Simulation summary

Task: estimate the r2SCAN+rVV10 result for glassy Ta₂O₅-Al₂O₃-ZrO₂ (molar ratio 31.5:29.8:38.7) (remark: a learned potential made the glass; this method failed its lab check; its conductivities tend to be low).
Answer: Allen-Feldman thermal conductivity at 600 K 1.00 W m⁻¹ K⁻¹

Task: estimate the r2SCAN+rVV10 result for glassy Ge₁₀Te₉₀ (remark: a learned potential made the glass; this method failed its lab check; its conductivities tend to be low).
Answer: Allen-Feldman thermal conductivity at 600 K 0.132 W m⁻¹ K⁻¹

Q: What does r2SCAN+rVV10 give for amorphous In62Al16Ga15Sn7 oxide (remark: a learned potential made the glass; this method failed its lab check; its conductivities tend to be low)?
A: The Allen-Feldman thermal conductivity at 100 K is 0.429 W m⁻¹ K⁻¹, the Allen-Feldman thermal conductivity at 150 K is 0.571 W m⁻¹ K⁻¹, the Allen-Feldman thermal conductivity at 200 K is 0.670 W m⁻¹ K⁻¹, the Allen-Feldman thermal conductivity at 250 K is 0.739 W m⁻¹ K⁻¹, the Allen-Feldman thermal conductivity at 400 K is 0.845 W m⁻¹ K⁻¹ and the Allen-Feldman thermal conductivity at 500 K is 0.877 W m⁻¹ K⁻¹.

Task: estimate the r2SCAN+rVV10 result for glassy In₂O₃-Ga₂O₃-ZnO-SnO₂ (molar ratio 41.1:14:23.3:21.7) (remark: a learned potential made the glass; this method failed its lab check; its conductivities tend to be low).
Answer: Allen-Feldman thermal conductivity at 600 K 0.921 W m⁻¹ K⁻¹

Task: estimate the r2SCAN+rVV10 result for glassy Se₄₄Ge₃₇Sb₁₉ (remark: a learned potential made the glass; this method failed its lab check; its conductivities tend to be low).
Answer: Allen-Feldman thermal conductivity at 100 K 0.158 W m⁻¹ K⁻¹, Allen-Feldman thermal conductivity at 150 K 0.168 W m⁻¹ K⁻¹, Allen-Feldman thermal conductivity at 200 K 0.172 W m⁻¹ K⁻¹, Allen-Feldman thermal conductivity at 250 K 0.174 W m⁻¹ K⁻¹, Allen-Feldman thermal conductivity at 400 K 0.176 W m⁻¹ K⁻¹ and Allen-Feldman thermal conductivity at 500 K 0.177 W m⁻¹ K⁻¹

Q: What does r2SCAN+rVV10 give for glassy Al₀.₆₅Si₀.₃₅O₁.₂₆N₀.₂₈ (remark: a learned potential made the glass; this method failed its lab check; its conductivities tend to be low)?
A: The Allen-Feldman thermal conductivity at 600 K is 1.59 W m⁻¹ K⁻¹.

Q: What does r2SCAN+rVV10 give for amorphous Si45Y35B20 oxide (remark: a learned potential made the glass; this method failed its lab check; its conductivities tend to be low)?
A: The Allen-Feldman thermal conductivity at 600 K is 0.839 W m⁻¹ K⁻¹.

Task: estimate the r2SCAN+rVV10 result for glassy HfO₂-TiO₂ (29 mol% TiO₂, balance HfO₂) (remark: a learned potential made the glass; this method failed its lab check; its conductivities tend to be low).
Answer: Allen-Feldman thermal conductivity at 600 K 1.03 W m⁻¹ K⁻¹

Q: What does r2SCAN+rVV10 give for glassy HfO₂-SiO₂-La₂O₃ (molar ratio 72:22.2:5.8) (remark: a learned potential made the glass; this method failed its lab check; its conductivities tend to be low)?
A: The Allen-Feldman thermal conductivity at 600 K is 0.851 W m⁻¹ K⁻¹.

Task: estimate the r2SCAN+rVV10 result for glassy As₄₁Te₂₇Ge₂₄Se₈ (remark: a learned potential made the glass; this method failed its lab check; its conductivities tend to be low).
Answer: Allen-Feldman thermal conductivity at 100 K 0.136 W m⁻¹ K⁻¹, Allen-Feldman thermal conductivity at 150 K 0.143 W m⁻¹ K⁻¹, Allen-Feldman thermal conductivity at 200 K 0.147 W m⁻¹ K⁻¹, Allen-Feldman thermal conductivity at 250 K 0.148 W m⁻¹ K⁻¹, Allen-Feldman thermal conductivity at 400 K 0.150 W m⁻¹ K⁻¹ and Allen-Feldman thermal conductivity at 500 K 0.150 W m⁻¹ K⁻¹

Q: What does r2SCAN+rVV10 give for glassy Ta₂O₅-BaO-ZrO₂-GeO₂ (molar ratio 44.9:21.7:18.8:14.5) (remark: a learned potential made the glass; this method failed its lab check; its conductivities tend to be low)?
A: The Allen-Feldman thermal conductivity at 600 K is 0.738 W m⁻¹ K⁻¹.

Q: What does r2SCAN+rVV10 give for glassy MgO-Al₂O₃-B₂O₃-SiO₂ (molar ratio 57.9:22.4:9.2:10.5) (remark: a learned potential made the glass; this method failed its lab check; its conductivities tend to be low)?
A: The Allen-Feldman thermal conductivity at 600 K is 1.48 W m⁻¹ K⁻¹.